| Crystal | Symmetry | System | Theory | Remark | Result |
|---|---|---|---|---|---|
| monoclinic In3Cu5O4 | Cm | -3% biaxial strain in the (010) plane | revPBE | doubtful: the average over energy may be far from the value at the Fermi level itself, and can even change the other way | N(E) within ~0.4 eV of EF 0.190 states/eV per atom |
| PtSSe | P3m1 | - | DFT (LDA) | - | N(E) within ~0.4 eV of EF 0.225 states/eV per atom |
| tetragonal Sr2TiRuO6 | P4/mbm | - | DFT (PBEsol) | - | N(E) within ~0.4 eV of EF 0.418 states/eV per atom; largest on-site spin moment 0.000 Bohr magnetons |
| TiHfCN | Pm | -0.8% uniaxial strain along [001] | LAK | - | N(E) within ~0.4 eV of EF 0.281 states/eV per atom |